Compound, Space group, Case, Theory, Remark, Surface energy [J/m^2]
VPd3, Pm-3m, "(111) surface, 6.6 Å film", r²SCAN+rVV10, -, 1.96
(100) In₅GaP₆ surface, C2, 6.2 Å film, r²SCAN+D3(BJ), -, 0.92
MgZn2Se2Te, Imm2, "(100) surface, 4.1 Å film", HSE06, -, 0.25
(010) Au₃Cu₂In surface, Cmmm, 12.9 Å film, HSE06, doubtful: it includes the strain energy of another functional's geometry, 0.77